[r2SCAN] YAs on a 3C-SiC(100) substrate: interface energy = 2.20 J/m²
[r2SCAN] YCu5 on a 6H-SiC(000-1) substrate: interface energy = 1.25 J/m²
[r2SCAN] BePd on AlN(000-1): interface energy = 1.12 J/m²
[r2SCAN] Ba on a GaAs(110) substrate: interface energy = -2.13 J/m²
[r2SCAN] Mo on an InP(110) substrate: interface energy = 1.17 J/m²
[r2SCAN] HfSn on a SiGe(110) substrate: interface energy = 0.12 J/m²
[r2SCAN] Zr3Si2 on a Si(111) substrate, with segregated In: interface energy = 0.98 J/m²
[r2SCAN] ScGa on a SiGe(110) substrate: interface energy = -0.14 J/m²
[r2SCAN] Lu5Si3 on a Si(111) substrate, with segregated Be: interface energy = 0.81 J/m²
[r2SCAN] YIr on a 4H-SiC(000-1) substrate: interface energy = 1.24 J/m²
[r2SCAN] ZrAl3 on a GaN(000-1) substrate: interface energy = 0.32 J/m²
[r2SCAN] YGa6 on a GaN(0001) substrate: interface energy = 1.31 J/m²
[r2SCAN] Mg5Ga2 on a β-Ga2O3(100) substrate: interface energy = -1.73 J/m²
[r2SCAN] ZrRu2 on a c-BN(001) substrate: interface energy = 3.48 J/m²
[r2SCAN] Al on a Si(110) substrate: interface energy = 1.05 J/m²
[r2SCAN] Tl on a BAs(110) substrate: interface energy = 1.10 J/m²
[r2SCAN] TaPd3 on a β-Ga2O3(-201) substrate: interface energy = 0.58 J/m²
[r2SCAN] HfSi2 on a N-terminated diamond(100) substrate: interface energy = 1.70 J/m²
[r2SCAN] VPt3 on an InGaP2(001) substrate: interface energy = 0.31 J/m²
[r2SCAN] Hf2Si on a Si(111) substrate, with segregated Ga: interface energy = 0.89 J/m²
[r2SCAN] Ru2Si on a Si(111) substrate, with segregated Zn: interface energy = 0.25 J/m²
[r2SCAN] NbSi2 on a GaAs(100) substrate: interface energy = 1.46 J/m²
[r2SCAN] ZrNi2Ga on Ge(111): interface energy = -0.61 J/m²
[r2SCAN] Gd5Si3 on Si(001), with segregated Be: interface energy = 0.34 J/m²